Computed values

## LiMgGeNbO6 (R3, No. 146)
PBEsol results
calculated smallest direct gap: 3.63 eV

## Ni2VO4 (I41/amd)
r²SCAN+U results
calculated density: 5.43 g/cm³
ΔE vs. competing phases: 22 meV per atom

## MgVO2 (P21/c, No. 14)
r2SCAN results
modulus of rigidity (G): 99 GPa
tensile modulus: 247 GPa

## MnTiO3F (Cc, No. 9)
r²SCAN+U results
remark: not an altermagnet
current spin polarization along the optimal direction: 0.00 %
maximal altermagnetic spin-splitting energy: 0.00 eV
average AM spin splitting: 0.000 eV